DFT results

M'-YTaO4 in #13 ((100) biaxial strain, ε = +1%) was studied in PBEsol, where its longest distance from O to its first shell of neighbours equals 1.989 Å and its strain normal to the (100) plane equals -0.680 %.
ordered Ge0.5Si0.5O2 in #69 (at 4 gigapascals) was studied in r2SCAN, where its longest distance from O to its first shell of neighbours equals 1.707 Å and its change in volume equals -3.152 %.
Within PBEsol, GeSi2O6 in #21 is found to have a longest distance from O to its first shell of neighbours of 1.733 Å.
W2MoO9 in #65 ((001) biaxial strain, ε = +3.6%) was studied in PBE, where its longest distance from O to its first shell of neighbours equals 1.976 Å and its strain normal to the (001) plane equals -0.412 %.
Within r2SCAN, ordered Mg0.2Zn0.8O in #12 (+0.75% [001] uniaxial strain) is found to have a longest distance from O to its first shell of neighbours of 2.146 Å and a mean transverse strain of -0.194 %.
Within PBEsol, MgZnO2 in Pmn21 is found to have a longest distance from O to its first shell of neighbours of 2.028 Å.
Within PBEsol, Nb2ZrMoO8 in #25 (+1.5% [010] uniaxial strain) is found to have a longest distance from O to its first shell of neighbours of 2.582 Å and a mean transverse strain of -0.224 %.
Within PBE, HfZrO4 in Pc (+1.5% biaxial strain in the (100) plane) is found to have a longest distance from O to its first shell of neighbours of 2.339 Å and a strain normal to the (100) plane of -1.083 %.
LiNbO3 in #12 ((001) biaxial strain, ε = +1%) was studied in PBE, where its longest distance from O to its first shell of neighbours equals 2.106 Å and its strain normal to the (001) plane equals 0.715 %.
Within PBEsol, BaSrTi2O6 in #38 ((001) biaxial strain, ε = -2.4%) is found to have a longest distance from O to its first shell of neighbours of 2.066 Å and a strain normal to the (001) plane of 1.582 %.
TaNbO5 in #25 (+0.5% [001] uniaxial strain) was studied in PBE, where its longest distance from O to its first shell of neighbours equals 2.203 Å and its mean transverse strain equals -0.180 %.
Within r2SCAN, karrooite (MgTi2O5) is found to have a longest distance from O to its first shell of neighbours of 2.195 Å.
Within PBEsol, θ-Al2O3 in C2/m (at 10 GPa) is found to have a longest distance from O to its first shell of neighbours of 1.963 Å and a change in volume of -4.790 %.
ordered W0.5Mo0.5O3 in #6 ((001) biaxial strain, ε = -3%) was studied in rVV10, where its longest distance from O to its first shell of neighbours equals 1.931 Å and its strain normal to the (001) plane equals 5.396 %.
Within PBEsol, ordered Ge0.25Si0.75O2 in #5 (+2.4% [010] uniaxial strain) is found to have a longest distance from O to its first shell of neighbours of 1.744 Å and a mean transverse strain of 0.045 %.
Within PBEsol, WNb2VO8 in #6 (-1.5% [100] uniaxial strain) is found to have a longest distance from O to its first shell of neighbours of 2.068 Å and a mean transverse strain of 0.589 %.
Within PBEsol, La2TaSbO8 in #8 ((010) biaxial strain, ε = -1%) is found to have a longest distance from O to its first shell of neighbours of 2.084 Å and a strain normal to the (010) plane of 0.516 %.
Within PBEsol, SnGeSi2O8 in #71 (at 9 gigapascals) is found to have a longest distance from O to its first shell of neighbours of 1.987 Å and a change in volume of -3.336 %.
Ta2O5 in Cmmm (-2.4% uniaxial strain along [001]) was studied in PBE, where its longest distance from O to its first shell of neighbours equals 2.241 Å and its mean transverse strain equals 0.189 %.
Within PBEsol, β-HfMo2O8 in #15 ((001) biaxial strain, ε = -2%) is found to have a longest distance from O to its first shell of neighbours of 2.408 Å and a strain normal to the (001) plane of 1.511 %.
TaNO in C2/m (-1.6% biaxial strain in the (001) plane) was studied in r2SCAN, where its longest distance from O to its first shell of neighbours equals 1.951 Å and its strain normal to the (001) plane equals 1.028 %.
Nb2O5 in #25 ((010) biaxial strain, ε = +1.6%) was studied in PBEsol, where its longest distance from O to its first shell of neighbours equals 2.120 Å and its strain normal to the (010) plane equals -0.987 %.
Within PBE, ordered Hf0.25Zr0.75O2 in #47 (at 3 gigapascals) is found to have a longest distance from O to its first shell of neighbours of 2.201 Å and a change in volume of -1.202 %.
ferroelectric orthorhombic HfO2 (+0.8% [100] uniaxial strain) was studied in PBEsol, where its longest distance from O to its first shell of neighbours equals 2.239 Å and its mean transverse strain equals -0.200 %.
Nb3MoO8 in #21 (+1.5% [001] uniaxial strain) was studied in PBEsol, where its longest distance from O to its first shell of neighbours equals 2.171 Å and its mean transverse strain equals -0.532 %.
Within PBEsol, CdZnW2O8 in P2 (+1.5% biaxial strain in the (100) plane) is found to have a longest distance from O to its first shell of neighbours of 2.423 Å and a strain normal to the (100) plane of -1.559 %.
Within r2SCAN, Mg2InVO6 in #9 ((001) biaxial strain, ε = +1%) is found to have a longest distance from O to its first shell of neighbours of 2.145 Å and a strain normal to the (001) plane of -1.017 %.
Th2S3-type Ti2O3 in #62 ((001) biaxial strain, ε = +1%) was studied in PBE, where its longest distance from O to its first shell of neighbours equals 2.202 Å and its strain normal to the (001) plane equals -0.747 %.
Within PBE, Hf2ZrNbO8 in Pmm2 (-1% biaxial strain in the (001) plane) is found to have a longest distance from O to its first shell of neighbours of 2.065 Å and a strain normal to the (001) plane of 0.504 %.
La2LuAlO6 in #12 (-1.2% [010] uniaxial strain) was studied in r2SCAN, where its longest distance from O to its first shell of neighbours equals 2.384 Å and its mean transverse strain equals 0.331 %.
ordered Sn0.5Si0.5O2 in #65 ((001) biaxial strain, ε = +1.6%) was studied in PBEsol, where its longest distance from O to its first shell of neighbours equals 2.308 Å and its strain normal to the (001) plane equals -1.005 %.
Within r2SCAN, La3NbO7 in #63 (+2.4% [100] uniaxial strain) is found to have a longest distance from O to its first shell of neighbours of 2.446 Å and a mean transverse strain of -0.941 %.